PBEsol predicts that the point defect $\mathrm{In_{Al}}$ in Pd$_{2}$Au$_{2}$Al (I4/mmm) (1 in 5) has an electronic density of states near the Fermi level (within about 0.4 eV) of 0.312 states/eV per atom. r2SCAN predicts that Sc$_{5}$Se$_{8}$ (C2/m) has an electronic density of states near the Fermi level (within about 0.4 eV) of 0.343 states/eV per atom. optB86b-vdW predicts that the point defect $\mathrm{Cr_{V}}$ in B2 VRu (25% Cr) has an electronic density of states near the Fermi level (within about 0.4 eV) of 1.311 states/eV per atom, a spin polarization ratio near the Fermi energy of 26.61 %, a total magnetization of the cell of 3.434 μB and a largest atomic spin magnetic moment of 2.412 μB. r2SCAN gives Au$_{2}$Cu$_{3}$InSn$_{6}$ (P$\bar{3}$m1) an electronic density of states near the Fermi level (within about 0.4 eV) of 0.384 states/eV per atom. HSE06 gives La$_{12}$AgAl$_{3}$ (P4/mmm) an electronic density of states near the Fermi level (within about 0.4 eV) of 1.020 states/eV per atom. HSE06+D3(BJ) predicts that Ta$_{9}$As$_{2}$Te$_{16}$ (P1) (far pair) has an electronic density of states near the Fermi level (within about 0.4 eV) of 0.316 states/eV per atom. HSE06 gives the point defect $\mathrm{Cu_{Co}}$ in L21 NbCo$_{2}$Al (25% Cu) an electronic density of states near the Fermi level (within about 0.4 eV) of 0.327 states/eV per atom, a spin polarization ratio near the Fermi energy of -7.45 %, a total magnetization of the cell of 4.066 μB and a largest atomic spin magnetic moment of 1.724 μB. vdW-DF-cx predicts that Ca$_{2}$Pt$_{3}$PdAl$_{4}$ (P$\bar{4}$m2) has an electronic density of states near the Fermi level (within about 0.4 eV) of 0.491 states/eV per atom. HSE03 predicts that AgIn$_{3}$Sn$_{2}$S$_{8}$ (R3m) (remark: doubtful: the average over energy may be far from the value at the Fermi level itself, and can even change the other way) has an electronic density of states near the Fermi level (within about 0.4 eV) of 0.059 states/eV per atom. HSE06 predicts that a neutral Nb vacancy in Nb3Mo13 (Pm-3m) (32-atom cell) has an electronic density of states near the Fermi level (within about 0.4 eV) of 0.514 states/eV per atom. PBEsol gives the point defect $\mathrm{V_{Pt}}^{×}$ in Fe$_{3}$PtNi$_{4}$ (Pmmm) (32-atom cell) an electronic density of states near the Fermi level (within about 0.4 eV) of 0.925 states/eV per atom, a spin polarization ratio near the Fermi energy of -45.55 %, a total magnetization of the cell of 43.84 μB and a largest atomic spin magnetic moment of 2.968 μB. HISS gives TiMoS$_{2}$Se$_{2}$ (Pm) an electronic density of states near the Fermi level (within about 0.4 eV) of 0.056 states/eV per atom. HSE06 gives Zr$_{4}$BN$_{2}$ (P2$_{1}$/m) an electronic density of states near the Fermi level (within about 0.4 eV) of 0.301 states/eV per atom. r2SCAN-L gives the point defect $\mathrm{N_{S}}$ (site 4 of 5) in Sn$_{2}$Mo$_{2}$S$_{7}$Te (Cm) (1 in 28) an electronic density of states near the Fermi level (within about 0.4 eV) of 0.395 states/eV per atom. r2SCAN-L predicts that the point defect $\mathrm{V_{Ca}}^{×}$ (3-fold site) in Ca$_{2}$S (R$\bar{3}$m) (24-atom cell) has an electronic density of states near the Fermi level (within about 0.4 eV) of 0.413 states/eV per atom. LAK predicts that the point defect $\mathrm{Ti_{W}}$ (site 3 of 5) in W$_{5}$GeSi$_{9}$ (I4mm) (20% Ti) has an electronic density of states near the Fermi level (within about 0.4 eV) of 0.193 states/eV per atom. HSE06 gives MoNi$_{9}$Al$_{2}$ (P4/mmm) an electronic density of states near the Fermi level (within about 0.4 eV) of 0.315 states/eV per atom. In the lab, MnAl (τ, P4/mmm) shows an ordered moment of 1.94 μB (for Mn). PBEsol predicts that MnAl (Pm-3m) has an electronic density of states near the Fermi level (within about 0.4 eV) of 0.974 states/eV per atom, a spin polarization ratio near the Fermi energy of -76.44 % and a largest atomic spin magnetic moment of 1.847 μB. r2SCAN+D3(BJ) gives Zr$_{2}$Ti$_{3}$VN$_{8}$ (Cm) an electronic density of states near the Fermi level (within about 0.4 eV) of 0.118 states/eV per atom. optB88-vdW predicts that FeAg$_{3}$C$_{6}$N$_{6}$ (P$\bar{3}$1m) has an electronic density of states near the Fermi level (within about 0.4 eV) of 0.391 states/eV per atom, a spin polarization ratio near the Fermi energy of -52.47 % and a largest atomic spin magnetic moment of 0.747 μB. optB88-vdW predicts that P substituting for N (site 2 of 2) in Ta5CN4 (P-6m2) (1 in 16) has an electronic density of states near the Fermi level (within about 0.4 eV) of 0.316 states/eV per atom. r2SCAN+D3(BJ) predicts that TaZn$_{2}$Al$_{5}$ (C2/m) has an electronic density of states near the Fermi level (within about 0.4 eV) of 0.344 states/eV per atom. HSE06 predicts that the point defect $\mathrm{P_{Se}}$ in Rh$_{3}$Bi$_{2}$Se$_{2}$ (C2/m) (12.5% P) (remark: doubtful: this method may have relaxed the cell to another structure than the given one) has an electronic density of states near the Fermi level (within about 0.4 eV) of 0.287 states/eV per atom. HSE06 predicts that CrPt$_{4}$ (I4/m) has an electronic density of states near the Fermi level (within about 0.4 eV) of 0.640 states/eV per atom, a spin polarization ratio near the Fermi energy of 25.06 % and a largest atomic spin magnetic moment of 3.573 μB.